Calculated properties

Q: What does DFT-HSE06 give for Nb2C (P-3m1, #164)?
A: The calculated band gap is 0.00 eV.
Measurements on NbC0.5 (alloy, orthorhombic) find a band gap of 0 eV (a metal, no gap).

Task: estimate the DFT-PBEsol result for Hf3CdC2 (P63/mmc, #194) (+2.4% biaxial strain in the (11-20) plane).
Answer: average DOS within approximately ±0.4 eV of the Fermi level 0.395 states/eV per atom, ΔE vs. the undeformed cell 16.34 meV/atom and average in-plane stress (σ_xx + σ_yy)/2 (tensile > 0) 6.897 GPa

Q: What does DFT-r2SCAN give for GaAl2P3 (P3m1, #156) (-0.8% uniaxial strain along [0001])?
A: The average volume per atom is 20.3 Å3/atom.

Task: estimate the DFT-r2SCAN result for BeHg3Te3S (R3m).
Answer: m_e* 0.07 m0

Task: estimate the GFN1-xTB (tight binding) result for B2NAs (P3m1, #156) (remark: doubtful: it relaxed to a cell whose proportions differ from the given one's by over 8%).
Answer: average volume per atom 11.7 Å3/atom

Task: estimate the DFT-r2SCAN result for ordered In0.5Ga0.25Al0.25O (I-4, #82) (remark: doubtful).
Answer: hole effective mass (harmonic mean over directions) 1.574 m0

Q: What does BEEF-vdW give for B2Al2AsSb3 (Fmm2, #42)?
A: The ΔH_f is 0.23 eV per atom.

Q: What does DFT-PBEsol give for NiGeO3 (R32) (R32 order with 88% unlike pairs) (remark: not the ground state)?
A: The compression modulus is 220 GPa.